DFT results

CoCp2 adsorbed on dried amorphous SiO2, with strained, exposed Si and 1.4 free OH per nm², adsorbed without dissociation, 0.69/nm² by rev-vdW-DF2//r2SCAN+rVV10 (remark: the same calculation in r2SCAN+rVV10 missed its lab check; one small patch, and a learned potential made the glass; the surface is metastable, as it has a lower form) => adsorption energy (negative if bound) -0.95 eV